First-principles data

Q: What does LAK give for the (100) surface of Cd4HgS5 (space group I-4m2) (8.4 Å film) (remark: doubtful: it includes the strain energy of another functional's geometry)?
A: The specific surface energy is 0.46 J/m^2.

Q: What does PET-OMat-S+D3(BJ) (machine-learned potential) give for monoclinic gallium aluminum antimonide (Ga₃Al₅Sb₈) (space group Cm, No. 8)?
A: The bulk modulus B0 is 51 GPa.

Task: estimate the LDA (VWN) result for rhombohedral Ti₂Te₂P (space group R-3m, No. 166).
Answer: electronic DOS in a window of about ±0.2 eV centered on the Fermi energy 0.469 states/eV per atom

Task: estimate the PW91 result for a (001) slab of orthorhombic Li₂HOI (space group Pnma, No. 62) (slab thickness = 6.5 Å).
Answer: VBM depth below vacuum 6.02 eV

Task: estimate the MACE-MPA-0+D3(BJ) (machine-learned potential) result for rock-salt SrTe (space group Fm-3m).
Answer: E_f -1.77 eV per atom

Task: estimate the r²SCAN result for neutral antisite germanium on the silicon sublattice (site 1 of 2) in trigonal SnSi₂Ge₃ (space group P3m1, No. 156) (24 atoms per supercell, pure elements as reference) (remark: doubtful: it includes the strain energy of another functional's geometry).
Answer: E_f -0.07 eV

Task: estimate the GGA-PBEsol result for a (11-20) slab of trigonal Cd₂SrPSb (space group P3m1, No. 156) (slab thickness = 9.0 Å).
Answer: specific surface energy 0.57 J/m^2

Task: estimate the HSE06@PBE result for a neutral zirconium vacancy defect in tetragonal zirconium(IV) oxide (cell size N_atoms = 48).
Answer: theoretical widest gap in the density of states around EF 4.040 eV, theoretical energy separation between the highest filled and lowest empty states 1.515 eV, M_tot per cell 4 μ_B and maximum site-projected spin moment 0.381 μ_B
Experimentally, undoped ZrO2 (tetragonal, P42/nmc) has a band gap of 5.8 eV.

Task: estimate the WC result for WSiC2 (space group R3m).
Answer: electronic DOS in a window of about ±0.2 eV centered on the Fermi energy 0.400 states/eV per atom and avg. Fermi velocity vF 3.377 10⁵ m/s

Q: What does PBE0@PBE give for cotunnite-type barium dichloride?
A: The theoretical lowest direct band-gap energy E_dir is 7.140 eV.

Task: estimate the r2SCAN+D4 result for a neutral S interstitial in Bi3Te2S (space group P-3m1) (36-atom cell, from the pure elements) (remark: doubtful: it includes the strain energy of another functional's geometry).
Answer: E_f 1.15 eV

Task: estimate the GGA-PBE result for orthorhombic hafnium tungsten oxide (HfWO₄) (space group Pmn2₁, No. 31).
Answer: unit-cell parameter a 3.035 Å, length of lattice vector b 9.820 Å, c lattice constant 4.911 Å, calculated density 9.675 g/cm³, ⟨dNN⟩ 2.021 Å and minimum atomic pair distance r_min 1.961 Å

Task: estimate the r²SCAN result for a boron substitutional on silicon (site 4 of 4) in trigonal MoSi₄C₅ (space group P3m1, No. 156) (on 1 of 16 sublattice sites).
Answer: energy of substitution 1.45 eV

Q: What does HSE06@PBE give for hexagonal trisodium antimonide (space group P6₃/mmc, No. 194)?
A: The theoretical bandgap energy is 1.02 eV.
In experiments on it, the band gap is 1.1 eV (hexagonal, Na3As type, n-type).

Task: estimate the HSE06@PBE result for an isolated sheet of tetragonal WS₃ (tungsten(VI) sulfide) (space group P4/ncc, No. 130) (layer count 3).
Answer: theoretical bandgap energy 1.55 eV

Task: estimate the r²SCAN result for SiGe (space group P3m1).
Answer: unit-cell parameter a 3.908 Å and c lattice constant 6.446 Å

Task: estimate the GGA-PBE result for a (0001) slab of Mg-Au compound Mg₃Au (thickness of about 13 Å, with substitution of the outermost Mg by In).
Answer: electronic DOS in a window of about ±0.2 eV centered on the Fermi energy 0.517 states/eV per atom

Q: What does GGA-PBEsol give for orthorhombic titanium vanadium germanide (TiVGe₂) (space group Imm2, No. 44)?
A: The vt (polycrystal) is 2.327 km s⁻¹ and the θD from elastic constants is 318.1 K.

Task: estimate the GGA-PBEsol result for a (11-20) slab of rhombohedral rubidium gadolinium sulfide (RbGdS₂) (space group R-3m, No. 166) (slab thickness = 6.1 Å).
Answer: specific surface energy 0.73 J/m^2

Task: estimate the GGA-PBEsol result for lead at a substitutional site in tetragonal In (indium metal) (space group I4/mmm, No. 139) (on 1 of 27 sublattice sites) (remark: doubtful).
Answer: electronic DOS in a window of about ±0.4 eV centered on the Fermi energy 0.421 states/eV per atom

Q: What does AM05 give for a neutral nitrogen self-interstitial in trigonal Zr₃CN₂ (space group P-3m1, No. 164) (cell size N_atoms = 36)?
A: The electronic DOS in a window of about ±0.4 eV centered on the Fermi energy is 0.268 states/eV per atom.

Task: estimate the GGA-PBEsol result for a (11-20) slab of rhombohedral Mg₅S₄Se (space group R3m, No. 160) (slab thickness = 8.1 Å).
Answer: specific surface energy 0.59 J/m^2

Task: estimate the PET-OMat-S (machine-learned potential) result for a neutral C vacancy in magnesite (MgCO3) (space group R-3c) (40-atom cell, from the pure elements).
Answer: E_f 9.74 eV

Q: What does GGA-PBEsol give for trigonal Mg₃SbBi (space group P3m1, No. 156) (at a (0001) biaxial strain of -0.8%)?
A: The unit-cell parameter a is 4.566 Å and the c lattice constant is 7.290 Å.

Q: What does GGA-PBEsol give for a (010) slab of monoclinic HfZrO₄ (hafnium zirconate) (space group P2₁/m, No. 11) (slab thickness = 3.6 Å)?
A: The theoretical lowest direct band-gap energy E_dir is 3.625 eV.

Task: estimate the r²SCAN result for a (110) slab of Nb (columbium) (≈12-Å-thick layer).
Answer: vacuum work function 4.62 eV

Task: estimate the optB86b-vdW result for an indium substitutional on titanium in orthorhombic titanium ruthenium oxide (TiRuO₄) (space group Cmmm, No. 65) (on 1 of 4 sublattice sites) (remark: doubtful: it includes the strain energy of another functional's geometry).
Answer: energy of substitution 5.23 eV

Q: What does GGA-PBE give for a (010) slab of orthorhombic cobalt nickel fluoride (CoNiF₄) (space group Cmmm, No. 65) (slab thickness = 6.7 Å)?
A: The maximum site-projected spin moment is 2.713 μ_B, the electronic DOS in a window of about ±0.2 eV centered on the Fermi energy is 1.112 states/eV per atom and the spin polarisation in the vicinity of the Fermi level is -100 %.

Task: estimate the r2SCAN+rVV10 result for a neutral I vacancy in CdHgPI (space group Pmm2) (32-atom cell, from the pure elements) (remark: doubtful: it includes the strain energy of another functional's geometry).
Answer: E_f 3.47 eV

Q: What does GGA-PBE give for a neutral phosphorus vacancy defect in wurtzite aluminum monophosphide (space group P6₃mc, No. 186) (cell size N_atoms = 36) (remark: doubtful)?
A: The M_tot per cell is 0.258 μ_B and the maximum site-projected spin moment is 0.013 μ_B.

Q: What does LDA give for a (101) slab of tetragonal Rh-Pt compound RhPt (space group P4/mmm, No. 123) (slab thickness = 6.8 Å)?
A: The electronic DOS in a window of about ±0.2 eV centered on the Fermi energy is 2.230 states/eV per atom.

Task: estimate the GGA-PBEsol result for tetragonal strontium hafnium titanium oxide (Sr₂HfTiO₆) (space group I4/m, No. 87).
Answer: bulk modulus B0 173 GPa